With LDA, we obtain for a neutral missing Zn atom (v_Zn) in Hg3ZnS2Se2 (Pmm2, #25) (32-atom cell) a theoretical highest occupied to lowest unoccupied eigenvalue gap of 0.000 eV.
With r2SCAN+rVV10, we obtain for Mn2Sn3O8 (C2/m, #12) a largest on-site spin moment of 4.288 Bohr magnetons.